Computed values

Sc2InSe4 (Cmcm) by DFT (r2SCAN) -> density 5.19 g/cm³, formation energy ΔE_cp relative to the most competing phases 111 meV per atom, cohesive energy (E_coh) 4.43 eV atom⁻¹, DOS at E_F 0.29 per eV per atom
Sc4NiTe (Pnma) by r2SCAN+rVV10 -> theoretical bandgap 0.00 eV
K2Ni2C12O12·2H2O (P21/c) by DFT (r2SCAN) (remark: the magnetic order is undecided) -> net magnetization 0.06 μB/atom
HfFe6Ge6 (P6/mmm), (0001) surface by RPBE (remark: on (0001), nearest to Fe) -> RPBE activation energy for H2 dissociation from the gas phase 0.35 eV, RPBE transition-state energy for H2 dissociation 0.35 eV
InSbSe (C2/m) by r2SCAN+rVV10 -> elastic shear modulus 12 GPa, Young's modulus of elasticity 30 GPa
(100)-oriented Ba3Nb4O12 surface (P4/mmm) by DFT (r2SCAN) -> surface energy 0.93 J m-2
Hf3Mn8Al (P3m1) by DFT (r2SCAN) -> maximum atomic magnetic moment μ_max 3.08 μB, magnetic polarization J 0.00 T, absolute spin polarisation at the Fermi level 0.00 %, min(E_non-FM) − E_FM -228 meV per magnetic atom
(40-3)-oriented LaTa2O6 surface (C2/m) by DFT (r2SCAN) -> surface energy 0.94 J m-2
(121)-oriented Pr3Cu4Si4 surface (Immm) by RPBE -> adsorption energy of atomic hydrogen at the GGA-RPBE level -0.398 eV
MnNiAl2 (P4/mmm) by DFT (r2SCAN) -> formation energy of the most stable exchange antisite pair 0.86 eV
(0001)-oriented BiCo2O6 surface (P-31m) by r2SCAN+rVV10 -> work function 5.04 eV
TaFePt6 (P4/mmm) by DFT (r2SCAN) -> formation energy of the most stable exchange antisite pair 0.34 eV